First-principles data

Compound, Space group, System, Functional, Remark, Result, lab value
high-pressure clinoenstatite (magnesium metasilicate), No. 15, at 4 GPa, HSE06+BSE, -, n(589 nm) with excitonic effects 1.721, MgSiO3 (enstatite) at ambient pressure: refractive index 1.65 (approximate average index)
VZn3, No. 221, -, TM, -, average DOS within approximately ±0.2 eV of the Fermi level 0.476 states/eV per atom; Fermi velocity averaged over the Fermi surface 3.752 10⁵ m/s, -
Ba2ZnGe, No. 225, -, DFT-HSE06, -, formation enthalpy -0.4 eV per atom, -
CaAg2S2, P-3m1, -, DFT (LDA), without LO-TO splitting, highest optical phonon frequency at Γ 270 cm^-1, -
NaCuInGaTe4, No. 82, -, DFT-PBEsol, -, elastic stiffness constant C13 32.81 GPa; elastic stiffness constant C33 44.31 GPa; elastic stiffness constant C44 12.46 GPa; polycrystalline Poisson's ratio ν (Hill average) 0.373; polycrystalline P-wave velocity 3.182 km/s; transverse elastic wave velocity in the polycrystal 1.432 km/s, -
wurtzite Si0.5Ge0.5, No. 186, +2.4% biaxial strain in the (0001) plane, DFT-r2SCAN, -, ε⊥ (normal to the (0001) plane) -0.521 %, -
InGaPBi, No. 156, -, HSE12s, -, V/N 28 Å³ per atom, -
Pb4Cd2Se3S3, C2, -, HISS, -, calculated bandgap energy 1.2 eV, -
lanthanum orthoarsenate, No. 141, -, DFT-r2SCAN, -, calculated lowest direct bandgap 4.877 eV, -
Cs2ScAlTe4, No. 5, -, r2SCAN+D3(BJ)-ATM, without LO-TO splitting, highest optical phonon frequency at Γ 341 cm^-1, -
Ba2LaNbO6, No. 87, "+1.6% uniaxial strain along [100], other dimensions held", DFT-PBEsol, -, elastic strain energy 2.227 meV atom⁻¹; stress along the uniaxial loading direction (positive for tension) 2.779 GPa, -
SrNiGeN, P4/nmm, -, DFT-PBEsol, -, V/N 16 Å³ per atom, -
Cu3VS3Te, No. 160, -, PET-OMAD-S (machine-learned potential), -, G_VRH 27.20 GPa; polycrystalline Young's modulus (Hill) 68.17 GPa; elastic stiffness constant C11 81.45 GPa; elastic stiffness constant C12 24.18 GPa; elastic stiffness constant C13 31.65 GPa; elastic stiffness constant C33 76.39 GPa, -
WMo2, No. 2, -3% biaxial strain in the (010) plane, EAM (force field), -, V/N 15 Å³ per atom, -
Ti8Mo2NiPt, I4/mmm, -, vdW-DF3-opt2, -, average DOS within approximately ±0.4 eV of the Fermi level 1.289 states/eV per atom, -
Al6P5As, No. 115, -, SOGGA11, without LO-TO splitting, highest optical phonon frequency at Γ 469 cm^-1, -